{"formula": "Ge2O6Sn", "sg": "C222, orthorhombic", "xc": "PBE+D3", "calculated band gap E_g [eV]": 2.6}
{"formula": "AuGaCl4", "sg": "C2/m", "xc": "HSEsol", "calculated band gap E_g [eV]": 2.3}
{"formula": "Ge3Ir2Ni2Si", "sg": "Pm, monoclinic", "case": "at 8 gigapascals", "xc": "AM05", "calculated band gap E_g [eV]": 0.0}
{"formula": "rocksalt MgS", "sg": "Fm-3m, cubic", "case": "+3% biaxial strain parallel to (001), zero out-of-plane strain", "xc": "HSE06@PBE", "calculated band gap E_g [eV]": 3.6}